Simulation summary

Q: What does PET-MAD-S 1.6 (machine-learned potential) give for the La_U defect in intermetallic U2Co2In in P4/mbm, #127 (1 out of 12)?
A: The ΔE_sub is -0.77 eV.

Q: What does r²SCAN give for a neutral Ca-on-Lu antisite in CaLu2O4 in Fd-3m (28-atom cell)?
A: The net spin magnetic moment per cell is 1 μB and the largest atomic spin magnetic moment is 0.087 μB.

Q: What does AM05 give for the (100) facet of Ti3CoSi2 (titanium cobalt silicide) in Pnnm, #58 (12.6 Å thick)?
A: The E_vac − E_F is 3.70 eV.

Task: estimate the r2SCAN+rVV10 result for the (100) facet of CoPdSi (cobalt palladium silicide) in P4/nmm, #129 (14.0 Å thick).
Answer: E_vac − E_F 4.70 eV

Q: What does r²SCAN give for the La_Sc defect (next to 6 C) in ScAl2CNO in R-3m, #166 (1 out of 6)?
A: The unit-cell parameter a is 3.264 Å, the c lattice constant is 44.99 Å, the mean distance between the dopant and its 6 nearest neighbours is 2.522 Å and the per-atom volume change ΔV/V_0 is 3.704 %.

Task: estimate the r²SCAN result for a (100) thin film of CaIr2GaSi (calcium iridium gallium silicide) (~8 Å thick, indexed on the ordered crystal's axes, outermost Ca replaced by La) (remark: doubtful).
Answer: electronic density of states near the Fermi level (within about 0.2 eV) 0.401 states/eV per atom

Task: estimate the r2SCAN+SOC result for the (100) MoGeSi surface in P4/nmm, #129 (5.1 Å thick).
Answer: E_vac − E_F 4.53 eV

Q: What does optPBE-vdW give for Sc2In2S (scandium indium sulfide) in R-3m, #166?
A: The electronic density of states near the Fermi level (within about 0.4 eV) is 0.639 states/eV per atom.

Q: What does HSE06 give for intermetallic Fe6PdPt in P4/mmm, #123?
A: The electronic density of states near the Fermi level (within about 0.4 eV) is 0.420 states/eV per atom, the spin polarization near E_F is -62.64 % and the largest atomic spin magnetic moment is 3.229 μB.

Task: estimate the PBEsol result for the (110) Heusler VNi2Al surface (4.1 Å thick).
Answer: E_vac − E_F 4.77 eV

Task: estimate the PET-OMat-S (machine-learned potential) result for intermetallic Ta2NbW3Mo6 in Immm, #71.
Answer: ΔE_f -0.12 eV per atom

Task: estimate the r²SCAN result for the N_i^0 defect in Hf3Rh2NiGa2Al in Cm, #8 (periodic cell with 27 atoms).
Answer: maximum change in position of a host atom 0.297 Å

Task: estimate the r²SCAN result for the (001) facet of ScSe2 (scandium selenide) in C2/m, #12 (20.9 Å thick).
Answer: surface formation energy 0.38 J/m^2

Q: What does HSE06 give for intermetallic BaZnIn3 in I4mm, #107?
A: The electronic density of states near the Fermi level (within about 0.4 eV) is 0.311 states/eV per atom.

Task: estimate the PBEsol result for the V_P^0 defect in BPSe4 in I-4, #82 (30-atom cell, chemical potentials of the pure elements).
Answer: energy of formation 2.35 eV

Q: What does r²SCAN give for intermetallic PdNiAgIn2 in P3m1, #156?
A: The unit-cell parameter a is 4.374 Å, the c lattice constant is 5.454 Å, the D_calc is 9.235 g/cm³, the ⟨d_NN⟩ is 2.650 Å and the Ag–neighbour distance averaged over the 11 closest atoms is 2.878 Å.

Task: estimate the PET-OMat-S (machine-learned potential) result for Bi5Se8 (bismuth selenide) in F-43m, #216.
Answer: lowest zone-center optical phonon frequency (negative if imaginary) 35.05 cm⁻¹

Task: estimate the r²SCAN result for a (110) thin film of intermetallic TiRh2Al3 (~8 Å thick, indexed on the ordered crystal's axes, outermost Al replaced by Ru).
Answer: electronic density of states near the Fermi level (within about 0.2 eV) 0.723 states/eV per atom and spin polarization near E_F -24.11 %

Task: estimate the r²SCAN result for FeCu4SeS3 in Cm, #8.
Answer: S–neighbour distance averaged over the 5 closest atoms 2.295 Å and Se–neighbour distance averaged over the 5 closest atoms 2.421 Å

Q: What does PBEsol give for the (100) intermetallic Fe2Ni surface in Pnma, #62 (10.0 Å thick)?
A: The surface formation energy is 2.67 J/m^2.

Q: What does PET-MAD-S 1.6 (machine-learned potential) give for Ta substituting for Y in BaY2S3 in P-3m1 (1 in 8)?
A: The ΔE_sub is 3.76 eV.

Task: estimate the r²SCAN result for the (10-10) hexagonal BaBr2 surface in P-62m, #189 (14.6 Å thick).
Answer: ⟨d_NN⟩ 3.243 Å, slab thickness d between the centres of the outermost atoms 13.50 Å and separation of the closest pair of atoms 3.128 Å

Q: What does OFR2 give for Sr7TaO8 in Fmm2 (close pair) (remark: doubtful: it includes the strain energy of another functional's geometry)?
A: The pair interaction energy (negative = attractive) is -1.089 eV.

Q: What does r²SCAN give for the H_N defect in cubic ZrN (1 out of 16)?
A: The unit-cell parameter a is 4.587 Å, the mean distance between the dopant and its 6 nearest neighbours is 2.281 Å and the per-atom volume change ΔV/V_0 is -0.075 %.